{"formula": "V3WN4", "sg": "P-6m2", "xc": "r2SCAN meta-GGA", "bulk elastic modulus [GPa]": 364}
{"formula": "La2NpO4S", "sg": "R-3m", "xc": "r2SCAN+U", "bulk elastic modulus [GPa]": 129}
{"formula": "Hf2Ni", "sg": "No. 140", "xc": "r2SCAN meta-GGA", "bulk elastic modulus [GPa]": 139}
{"formula": "NaC3", "sg": "No. 164", "xc": "r2SCAN+rVV10", "bulk elastic modulus [GPa]": 76}
{"formula": "ordered MgHfTe2I0.5Br1.5", "sg": "No. 156", "xc": "r2SCAN+D4", "bulk elastic modulus [GPa]": 20}
{"formula": "Cs(OF2)(PF6)", "sg": "No. 2", "xc": "r2SCAN+rVV10", "bulk elastic modulus [GPa]": 16}
{"formula": "KCoMn2O6", "sg": "P-31m", "xc": "r2SCAN+U", "bulk elastic modulus [GPa]": 72}
{"formula": "Ti5V2O13", "sg": "No. 2", "xc": "r2SCAN+U", "bulk elastic modulus [GPa]": 213}